DFT results

Crystal & Symmetry & System & Functional & Remark & Result \\
\hline
cuprous aluminum tetrachloride (CuAlCl$_{4}$) & P$\bar{4}$2c & $\mathrm{Vac_{Cu}}^{0}$, 24-atom cell & r2SCAN & - & total magnetization of the cell 1 μ_B; largest single-site spin moment (m$_{max}$) 0.271 μ_B \\
lithium scandate (LiScO$_{2}$) & I4$_{1}$/amd & $\mathrm{Vac_{Sc}}^{0}$, 32-atom cell & PBEsol & doubtful: the moment doesn't fit the electron count, so bands are partly filled on this k-mesh & total magnetization of the cell 2.749 μ_B; largest single-site spin moment (m$_{max}$) 0.340 μ_B \\
TiZrMn$_{2}$O$_{6}$ & R3 & $\mathrm{Vac_{Zr}}^{0}$, 40-atom cell & PBEsol & - & total magnetization of the cell 2 μ_B \\
Ti$_{2}$ZrPb$_{3}$O$_{9}$ & Pm & $\mathrm{Sb_{Pb}}$ (4-fold site), 1 in 6 & PBE & doubtful & total magnetization of the cell 1 μ_B \\
AlGaSc$_{2}$N$_{4}$ & I$\bar{4}$ & $\mathrm{Vac_{Sc}}^{0}$ (site 2 of 2), 32-atom cell & PBEsol & doubtful & total magnetization of the cell 0.998 μ_B \\
Zn$_{2}$MgO$_{3}$ & C2/m & $\mathrm{Vac_{Zn}}^{0}$ (site 2 of 2), 24-atom cell & PBEsol & - & total magnetization of the cell 1.966 μ_B; largest single-site spin moment (m$_{max}$) 0.118 μ_B \\
Ge2SiN4 & I-42d & In substituting for Ge, 1 in 8 & LDA & - & total magnetization of the cell 1 μ_B; largest single-site spin moment (m$_{max}$) 0.062 μ_B \\
ε-indium monoselenide & - & $\mathrm{H_{i}}^{0}$, under -2% of biaxial strain in the (0001) plane, 32-atom cell & PBE+D3(BJ) & doubtful: the moment doesn't fit the electron count, so bands are partly filled on this k-mesh & total magnetization of the cell 0.556 μ_B; largest single-site spin moment (m$_{max}$) 0.061 μ_B \\
Zn$_{2}$MgTe$_{3}$ & P3m1 & $\mathrm{La_{Mg}}$, 1 in 4 & PBEsol & doubtful & total magnetization of the cell 0.333 μ_B; largest single-site spin moment (m$_{max}$) 0.066 μ_B \\
MoVNbO$_{8}$ & Cm & $\mathrm{F_{O}}$ (site 5 of 8), 6.25% F & r2SCAN & - & total magnetization of the cell 0.999 μ_B; largest single-site spin moment (m$_{max}$) 0.882 μ_B \\
Mo$_{4}$S$_{3}$Se$_{5}$ & P3m1 & $\mathrm{Nb_{Mo}}$ (site 1 of 4), 1 in 12 & rev-vdW-DF2 & doubtful & total magnetization of the cell 0.140 μ_B; largest single-site spin moment (m$_{max}$) 0.030 μ_B \\
yttrium orthoaluminate (YAlO$_{3}$) & R32 & $\mathrm{Hf_{Y}}$, 1 in 8 & PBEsol & - & total magnetization of the cell 0.998 μ_B; largest single-site spin moment (m$_{max}$) 0.394 μ_B \\
germanium nitride (Ge$_{3}$N$_{4}$) & I$\bar{4}$3d & $\mathrm{Vac_{Ge}}^{0}$, 28-atom cell & PBE & - & total magnetization of the cell 4 μ_B \\
CSiO$_{4}$ & I4$_{1}$md & $\mathrm{As_{O}}$ (1-fold site), 1 in 16 & LDA & doubtful & total magnetization of the cell 0.490 μ_B; largest single-site spin moment (m$_{max}$) 0.214 μ_B \\
Al$_{2}$PAs & R3m & $\mathrm{Vac_{As}}^{0}$, 28-atom cell & PBEsol & doubtful & total magnetization of the cell 0.999 μ_B \\
GaInAsSb & Pmm2 & $\mathrm{As_{i}}^{0}$, 32-atom cell & HSE06 & doubtful & total magnetization of the cell 1 μ_B \\